{"formula": "Zr2AlC MAX phase", "sg": "P6_3/mmc", "xc": "r2SCAN+rVV10", "solar absorptance of a flat surface [%]": 50, "LSPR quality factor −ε′/ε″ (λ = 633 nm)": 0.00, "power reflection coefficient at 633 nm [%]": 45}
{"formula": "TlPm2I2", "sg": "R-3m", "xc": "r2SCAN", "solar absorptance of a flat surface [%]": 63, "LSPR quality factor −ε′/ε″ (λ = 633 nm)": 0.00, "power reflection coefficient at 633 nm [%]": 29, "polarization-dependent reflectance difference (633 nm) [points]": 19, "intermediate-to-maximum principal plasma frequency ratio": 1}
{"formula": "LiMgIn2", "sg": "Pmm2", "xc": "r2SCAN", "solar absorptance of a flat surface [%]": 20, "LSPR quality factor −ε′/ε″ (λ = 250 nm)": 2.62, "power reflection coefficient at 250 nm [%]": 77, "T_vis (daylight, 10 nm thick film) [%]": 24, "polarization-dependent reflectance difference (250 nm) [points]": 3, "intermediate-to-maximum principal plasma frequency ratio": 0.81}
{"formula": "Zr3InC", "sg": "Pm-3m", "xc": "r2SCAN", "solar absorptance of a flat surface [%]": 50, "LSPR quality factor −ε′/ε″ (λ = 450 nm)": 0.16, "power reflection coefficient at 450 nm [%]": 62, "polarization-dependent reflectance difference (450 nm) [points]": 0}
{"formula": "LiIn2Sb", "sg": "P4/mmm", "xc": "r2SCAN", "solar absorptance of a flat surface [%]": 22, "LSPR quality factor −ε′/ε″ (λ = 300 nm)": 1.23, "power reflection coefficient at 300 nm [%]": 68, "T_vis (daylight, 10 nm thick film) [%]": 23, "polarization-dependent reflectance difference (300 nm) [points]": 11}
{"formula": "Ca4Ga3Si5", "sg": "Fmm2", "xc": "r2SCAN", "solar absorptance of a flat surface [%]": 50, "LSPR quality factor −ε′/ε″ (λ = 555 nm)": 0.00, "power reflection coefficient at 555 nm [%]": 29, "T_vis (daylight, 10 nm thick film) [%]": 52, "polarization-dependent reflectance difference (555 nm) [points]": 8, "intermediate-to-maximum principal plasma frequency ratio": 0.98}
{"formula": "ThCrB4", "sg": "Pbam", "xc": "r2SCAN", "solar absorptance of a flat surface [%]": 53, "LSPR quality factor −ε′/ε″ (λ = 633 nm)": 0.00, "power reflection coefficient at 633 nm [%]": 44, "polarization-dependent reflectance difference (633 nm) [points]": 4, "intermediate-to-maximum principal plasma frequency ratio": 0.75}
{"formula": "V5Te4", "sg": "C2/m", "case": "wavelength: 633, thickness: 10", "xc": "r2SCAN", "solar absorptance of a flat surface [%]": 61, "T_vis (daylight, 10 nm thick film) [%]": 36, "hyperbolic bandwidth [eV]": 0.00, "polarization-dependent reflectance difference (633 nm) [points]": 2, "mean absorption cross section per unit volume of a small sphere in water at wavelengths from 400 to 700 nm [μm² per μm³]": 9.6, "mean absorption cross section per unit volume of a small sphere in water at wavelengths from 700 to 1350 nm [μm² per μm³]": 3.5}